DFT results

HSE06 ΔSCF on r2SCAN+rVV10 geometries gives a Cl atom (bonded to Si; one of 2 alike) of intact adsorbed SiCl2 on α-quartz SiO₂(0001) surface at a geminal hydroxyl coverage of 9.7 nm⁻² (0.70 nm⁻² coverage) (remark: not checked against measurements) a Cl 2p3/2 binding energy shift relative to Cl bonded to Si in gas-phase SiCl₂ of -1.61 eV.